Simulation summary

According to r²SCAN+rVV10, C6H3N5O6 [Pca2_1, #29] has an electrons per atom (filled shells, C 2p) of 2.5, a band centre from the valence band top (filled shells, C 2p) of -5.46 eV, an electrons per atom (filled shells, H 1s) of 0.7, a band centre from the valence band top (filled shells, H 1s) of -6.94 eV, an electrons per atom (filled shells, O 2p) of 4.4 and a band centre from the valence band top (filled shells, O 2p) of -3.55 eV. At the r2SCAN level, Y4AuS2 [Cmcm] shows an elastic constant (C11) of 136 GPa, an elastic constant (C12) of 68.8 GPa, an elastic constant (C13) of 42.3 GPa, an elastic constant (C22) of 125 GPa, an elastic constant (C23) of 53.9 GPa and an elastic constant (C33) of 144 GPa. According to r2SCAN, Pt2Rh8Mn [C2/m, #12] has a net moment of 0.00 μB/atom. At the r2SCAN level, VYSi [P4/nmm, #129] shows a reflectance (450 nm) of 47 %, a reflectance (550 nm) of 47 %, a reflectance (633 nm) of 52 % and a reflectance (650 nm) of 52 %. At the r2SCAN level, Al2ZnPt2 [P-3m1, #164] shows an electrons per atom (filled shells, Pt 5d) of 9.2, a band centre from the Fermi level (filled shells, Pt 5d) of -3.89 eV, an electrons per atom (filled shells, Zn 3d) of 10, a band centre from the Fermi level (filled shells, Zn 3d) of -7.45 eV, an electrons per atom (filled shells, Al 3p) of 2.3 and a band centre from the Fermi level (filled shells, Al 3p) of -3.90 eV. At the r²SCAN+U level, FeAgF4 [Pmna, #53] shows a mean spins with what they induce (Fe) of 5 μB. At the HSE06 level, Li2PaNpN4 [I-4m2] shows a calculated band gap of 2.13 eV. At the r2SCAN level, AuNi5Se8 [F-43m, #216] shows a shear modulus of 25.3 GPa, a Young's modulus of 69.1 GPa, a Poisson ratio of 0.36, a density of 7.11 g/cm³, a hydrostatic bulk modulus of 84.9 GPa and a universal anisotropy index of 0.20.